Computed values

Crystal  Space group  Theory  Mixing enthalpy with respect to Pnnm CN and Pnnm SiN [meV per atom]
C1 N2 Si1  Pmn2$_1$, No. 31  RPA@r2SCAN  251.3